DFT results

[DFT-r2SCAN] AgPt2Zn (No. 166): ⟨q_Bader⟩(Pt) = -0.40 e, ⟨q_Bader⟩(Ag) = 0.18 e, ⟨q_Bader⟩(Zn) = 0.63 e